Simulation summary

Q: What does PET-OMAD-S (machine-learned potential) give for molybdenum mononitride (MoN) in P63/mmc (-2% biaxial strain in the (0001) plane)?
A: The E_strain is 15.29 meV per atom and the mean in-plane stress (negative in compression) is -12.99 GPa.

Q: What does r2SCAN give for ordered Sn0.3Ge0.4Si0.3 in Cm (+3% biaxial strain in the (11-20) plane, other dimensions held)?
A: The E_strain is 20.46 meV per atom and the mean in-plane stress (negative in compression) is 4.208 GPa.

Task: estimate the PBEsol result for tetragonal zirconia (+3% uniaxial strain along [110]).
Answer: E_strain 12.48 meV per atom and uniaxial normal stress (compression negative) 12.28 GPa

Task: estimate the PW91 result for MoBiCrSb3 in Pm (-1.2% uniaxial strain along [100]) (remark: doubtful).
Answer: E_strain 1.073 meV per atom and uniaxial normal stress (compression negative) -1.085 GPa

Task: estimate the SevenNet-l3i5 (machine-learned potential) result for Zn2Mg5O7 in I4/mmm (+1.2% uniaxial strain along [001]).
Answer: E_strain 0.789 meV per atom and uniaxial normal stress (compression negative) 2.111 GPa

Task: estimate the EAM (force field) result for Ni3PdPt2Fe2 in Pmm2 (-4.5% uniaxial strain along [001]).
Answer: E_strain 5.540 meV per atom and uniaxial normal stress (compression negative) -2.760 GPa

Q: What does rVV10 give for ordered In0.75Ga0.25Se0.75S0.25 in P3m1 (+2% biaxial strain in the (0001) plane, other dimensions held)?
A: The E_strain is 5.839 meV per atom and the mean in-plane stress (negative in compression) is 1.574 GPa.

Task: estimate the r2SCAN result for In3P2As in Pmm2 (-2% biaxial strain in the (001) plane).
Answer: E_strain 6.145 meV per atom and mean in-plane stress (negative in compression) -1.884 GPa